Simulation summary

LDA predicts that TaVN (space group P4/nmm) (remark: doubtful: it includes the strain energy of another functional's geometry) has a formation energy from the elements of -1.18 eV atom⁻¹.
GGA-PBE gives LaRe2SiC (space group Cmcm) (remark: doubtful: it includes the strain energy of another functional's geometry) a formation energy from the elements of -0.41 eV atom⁻¹.
GGA-PBE gives LaPtMnGe2 (space group P4/nmm) a formation energy from the elements of -0.60 eV atom⁻¹.
PET-MAD-S 1.6 (machine-learned potential) gives In3BN4 (space group Pm) a formation energy from the elements of -0.05 eV atom⁻¹.
PET-MAD-S 1.6 (machine-learned potential) gives W3SnSSe7 (space group P3m1) (remark: doubtful: it includes the strain energy of another functional's geometry) a formation energy from the elements of -0.41 eV atom⁻¹.
GGA-PBEsol predicts that monoclinic HfO2 (space group P21/c) (remark: doubtful: it includes the strain energy of another functional's geometry) has a formation energy from the elements of -3.70 eV atom⁻¹. In experiments on HfO2 (P21/c), the formation enthalpy is -1144.7 kJ/mol (monoclinic, 298 K).
GGA-PBE gives wurtzite indium monoarsenide a formation energy from the elements of -0.23 eV atom⁻¹. When InAs (F-43m) is measured, the formation enthalpy is -58.6 kJ/mol (298 K).
vdW-DF predicts that WSeTe (space group P-6m2) has a formation energy from the elements of -0.13 eV atom⁻¹.
WC gives CsMn2P2 (space group I4/mmm) (spin-polarized, FM) (remark: doubtful: it includes the strain energy of another functional's geometry) a formation energy from the elements of -0.52 eV atom⁻¹.
SevenNet-0+D3(BJ) (machine-learned potential) gives ordered MoSe1.75Te0.25 (space group Pm) a formation energy from the elements of -0.69 eV atom⁻¹.
GGA-PBEsol gives Pb2NbZrO6 (space group P4/mmm) a formation energy from the elements of -2.25 eV atom⁻¹.
SevenNet-l3i5 (machine-learned potential) gives Lu2C2O7 (space group C2/m) a formation energy from the elements of -2.22 eV atom⁻¹.